orthorhombic intermetallic NbCoNiPt [Pmmm] by r2SCAN (remark: metallic, and in good metals electrons carry most of the heat) -> bulk over shear modulus 2.01, longitudinal sound speed 5.42 km/s, transverse sound speed 2.97 km/s, mean sound speed 3.31 km/s, Debye temperature 416 K, minimum lattice thermal conductivity 1.1 W/(m K)
CuTiF6 [P-1] by r2SCAN -> bulk over shear modulus 0.95, longitudinal sound speed 3.91 km/s, transverse sound speed 2.59 km/s, mean sound speed 2.84 km/s, Debye temperature 362 K, minimum lattice thermal conductivity 0.93 W/(m K)
topaz (Al2SiO4F2) by r2SCAN -> bulk over shear modulus 1.42, longitudinal sound speed 9.47 km/s, transverse sound speed 5.71 km/s, mean sound speed 6.31 km/s, Debye temperature 886 K, minimum lattice thermal conductivity 2.6 W/(m K); vs observed: longitudinal speed of sound 8.9 km/s (topaz, mean value for mineral), transverse speed of sound 5.3 km/s (topaz)
Sr3LaMn2W2O12 [P1] by r2SCAN+U -> bulk over shear modulus 2.31, longitudinal sound speed 5.73 km/s, transverse sound speed 3.00 km/s, mean sound speed 3.36 km/s, Debye temperature 425 K, minimum lattice thermal conductivity 1.2 W/(m K)
tetragonal B1 Cu1 O2 [I-42d] by r2SCAN -> bulk over shear modulus 2.83, longitudinal sound speed 7.77 km/s, transverse sound speed 3.81 km/s, mean sound speed 4.28 km/s, Debye temperature 636 K, minimum lattice thermal conductivity 2.1 W/(m K)
Ba2SrO3 [Immm] by r2SCAN -> bulk over shear modulus 1.89, longitudinal sound speed 4.88 km/s, transverse sound speed 2.72 km/s, mean sound speed 3.02 km/s, Debye temperature 332 K, minimum lattice thermal conductivity 0.78 W/(m K)
orthorhombic Ba1 O1 Sn1 Te1 [Pnma] by r2SCAN+rVV10 -> bulk over shear modulus 1.84, longitudinal sound speed 3.24 km/s, transverse sound speed 1.82 km/s, mean sound speed 2.02 km/s, Debye temperature 198 K, minimum lattice thermal conductivity 0.42 W/(m K)
cubic intermetallic ZrPdAuIn [F-43m] by r2SCAN (remark: metallic, and in good metals electrons carry most of the heat) -> bulk over shear modulus 5.23, longitudinal sound speed 4.01 km/s, transverse sound speed 1.56 km/s, mean sound speed 1.77 km/s, Debye temperature 199 K, minimum lattice thermal conductivity 0.57 W/(m K)
Bi4Sb2S9 [C2/c] by r2SCAN+rVV10 -> bulk over shear modulus 2.98, longitudinal sound speed 2.60 km/s, transverse sound speed 1.25 km/s, mean sound speed 1.40 km/s, Debye temperature 138 K, minimum lattice thermal conductivity 0.31 W/(m K)
tetragonal intermetallic Ba3Au2In [P4/mmm] by r2SCAN (remark: metallic, and in good metals electrons carry most of the heat) -> bulk over shear modulus 2.11, longitudinal sound speed 2.61 km/s, transverse sound speed 1.41 km/s, mean sound speed 1.57 km/s, Debye temperature 145 K, minimum lattice thermal conductivity 0.29 W/(m K)
orthorhombic Cd(NO3)2·4H2O [Fdd2] by r2SCAN+rVV10 -> bulk over shear modulus 2.29, longitudinal sound speed 4.04 km/s, transverse sound speed 2.12 km/s, mean sound speed 2.37 km/s, Debye temperature 338 K, minimum lattice thermal conductivity 1.1 W/(m K)
LaMgPdGa2 [Imm2] by r2SCAN (remark: metallic, and in good metals electrons carry most of the heat) -> bulk over shear modulus 2.35, longitudinal sound speed 4.35 km/s, transverse sound speed 2.26 km/s, mean sound speed 2.53 km/s, Debye temperature 274 K, minimum lattice thermal conductivity 0.65 W/(m K)